DFT results

* reaction Ru(cymene)(tmm)* → Ru(cyclo[C(CH(CH3)2)CHCHC(CH2)CHCH])(tmm)* + H* on Ru(0001) precovered with 1.9 tmm per nm², 1.59 nm² cell, cymene: p-cymene, tmm: trimethylenemethane: harmonic transition-state theory on r2SCAN+rVV10//rev-vdW-DF2 (remark: the same calculation in rev-vdW-DF2 missed its lab check on clean surfaces' barriers; the barrier may be too high, as the path starts above the reactants' lowest state; may be too fast, as any rise to the separated fragments isn't counted) log10 of the forward rate constant in s⁻¹ at 200 °C 9.1, log10 of the forward rate constant in s⁻¹ at 300 °C 9.6, log10 of the forward rate constant in s⁻¹ at 400 °C 9.9
* conversion of adsorbed CHCCCHCCHO and adsorbed oxygen into adsorbed CHCCCHCCO and adsorbed OH on Ir(100): harmonic transition-state theory on RPBE//rev-vdW-DF2 (remark: close to its periodic image, so may depend on the cell's size) log10 of the forward rate constant in site⁻¹ s⁻¹ at 200 °C and unit coverages 1.0, log10 of the forward rate constant in site⁻¹ s⁻¹ at 300 °C and unit coverages 3.3, log10 of the forward rate constant in site⁻¹ s⁻¹ at 400 °C and unit coverages 4.9, base-10 logarithm of the per-site reverse rate constant in s⁻¹ at 300 °C and unit coverages -1.1
* dissociation of adsorbed Rh(hfac)(CO)$_2$ into adsorbed Rh(CF$_3$C(O)CC(CF$_3$)O)(CO)$_2$ and adsorbed H on Rh(111) carrying 23.5 preadsorbed B atoms per nm², 1.57 nm² cell, hfac: hexafluoroacetylacetonate: harmonic transition-state theory on r2SCAN+rVV10//rev-vdW-DF2 (remark: the same calculation in rev-vdW-DF2 missed its lab check on clean surfaces' barriers; the surface itself rearranges; the layer has a lower arrangement that the search missed; the barrier may be too high, as the path starts above the reactants' lowest state; the layer rearranges into a higher form than its reference, and a lower one may exist; the search may have missed a lower arrangement of the layer; only an estimate, as no saddle converged; the slab's lower magnetic state isn't used; may be too fast, as any rise to the separated fragments isn't counted) log10 of the forward rate constant in s⁻¹ at 200 °C -5.3, log10 of the forward rate constant in s⁻¹ at 300 °C -1.9, log10 of the forward rate constant in s⁻¹ at 400 °C 0.5
* *MoO$_2$F$_2$ → *MoO$_2$F + *F on CO*-precovered Mo(110), 10.7 CO* nm⁻², surface cell area 1.12 nm²: harmonic transition-state theory on optB88-vdW//rev-vdW-DF2 (remark: the same calculation in rev-vdW-DF2 missed its lab check on clean surfaces' barriers; the barrier may be too high, as the path starts above the reactants' lowest state; the layer rearranges into a higher form than its reference, and a lower one may exist; may be too fast, as any rise to the separated fragments isn't counted) log10 of the forward rate constant in s⁻¹ at 200 °C -2.0, log10 of the forward rate constant in s⁻¹ at 300 °C 0.5, log10 of the forward rate constant in s⁻¹ at 400 °C 2.2
* reaction Mo(CO)3* → Mo(CO)2* + CO* on Mo/Si-terminated tetragonal MoSi2(110): harmonic transition-state theory on rev-vdW-DF2 (remark: this method missed its lab check on barriers; no saddle, and the path may rise further) log10 of the forward rate constant in s⁻¹ at 200 °C 7.7, log10 of the forward rate constant in s⁻¹ at 300 °C 8.8, log10 of the forward rate constant in s⁻¹ at 400 °C 9.6, base-10 logarithm of the per-site reverse rate constant in s⁻¹ at 300 °C and unit coverages 3.1
* the reaction Pt(CH3)3(Cp)* → Pt(cyclo[CCHCHCHCH])(CH3)3* + H* on Pt(111): harmonic transition-state theory on RPBE//rev-vdW-DF2 (remark: the barrier may be too low, as DFT didn't follow the whole path; the reactant is unbound in this method, so this means little) log10 of the forward rate constant in s⁻¹ at 200 °C 8.0, log10 of the forward rate constant in s⁻¹ at 300 °C 8.8, log10 of the forward rate constant in s⁻¹ at 400 °C 9.4
* the reaction NiH(tmeda)Cl* + H* → Ni(tmeda)Cl* + H2* on Al-terminated NiAl(100), tmeda: tetramethylethylenediamine: harmonic transition-state theory on RPBE//rev-vdW-DF2 (remark: the saddle has no imaginary mode on a rigid slab) log10 of the forward rate constant in site⁻¹ s⁻¹ at 200 °C and unit coverages -3.2, log10 of the forward rate constant in site⁻¹ s⁻¹ at 300 °C and unit coverages -0.3, log10 of the forward rate constant in site⁻¹ s⁻¹ at 400 °C and unit coverages 1.8, base-10 logarithm of the per-site reverse rate constant in s⁻¹ at 300 °C and unit coverages 3.8
* dissociation of Al(CH$_3$CH(CH$_2$)CH$_3$)2Cl* into Al(CH$_3$CH(CH$_2$)CH$_3$)2* and Cl* on Al/Ru-terminated RuAl(110): harmonic transition-state theory on RPBE//rev-vdW-DF2 log10 of the forward rate constant in s⁻¹ at 200 °C 9.2, log10 of the forward rate constant in s⁻¹ at 300 °C 9.9, log10 of the forward rate constant in s⁻¹ at 400 °C 10.4, base-10 logarithm of the per-site reverse rate constant in s⁻¹ at 300 °C and unit coverages 9.8, log10 of the reaction probability per gas-surface collision at 300 °C -5.1
* cyclo[CH(SiI$_2$)CHCHCHCH]* → (Cp)* + SiI$_2$* on the Ni/Si-terminated NiSi(010) surface (axes b < a < c): harmonic transition-state theory on RPBE//rev-vdW-DF2 (remark: a bond is so stretched that an adsorbate may be little more than its pieces; the barrier may be far too high, as the path may not begin at the reactant's lowest pose) log10 of the forward rate constant in s⁻¹ at 200 °C 4.4, log10 of the forward rate constant in s⁻¹ at 300 °C 5.9, log10 of the forward rate constant in s⁻¹ at 400 °C 7.0
* NH$_2$* → NH* + H* on Ru/Si-terminated CsCl-type RuSi(110) with 14.4 Si/nm² preadsorbed, surface cell area 0.97 nm²: harmonic transition-state theory on rev-vdW-DF2 (remark: this method missed its lab check on clean surfaces' barriers; the surface itself rearranges) log10 of the forward rate constant in s⁻¹ at 200 °C 6.4, log10 of the forward rate constant in s⁻¹ at 300 °C 7.2, log10 of the forward rate constant in s⁻¹ at 400 °C 7.9, base-10 logarithm of the per-site reverse rate constant in s⁻¹ at 300 °C and unit coverages 5.1
* reaction Al(C$_2$H$_5$)$_3$Cl* → Al(C$_2$H$_5$)$_2$Cl* + C$_2$H$_5$* on Al-terminated D0₂₃-ZrAl$_3$(110): harmonic transition-state theory on rev-vdW-DF2 (remark: this method missed its lab check on barriers) log10 of the forward rate constant in s⁻¹ at 200 °C 7.9, log10 of the forward rate constant in s⁻¹ at 300 °C 8.8, log10 of the forward rate constant in s⁻¹ at 400 °C 9.5, base-10 logarithm of the per-site reverse rate constant in s⁻¹ at 300 °C and unit coverages 3.0
* *SiHBr$_2$ → *SiBr$_2$ + *H over W(110): harmonic transition-state theory on r2SCAN+rVV10//rev-vdW-DF2 (remark: the same calculation in rev-vdW-DF2 missed its lab check on barriers; a reactant or product has no intact minimum; further bonds break past the saddle) log10 of the forward rate constant in s⁻¹ at 200 °C 12.7, log10 of the forward rate constant in s⁻¹ at 300 °C 12.8, log10 of the forward rate constant in s⁻¹ at 400 °C 13.0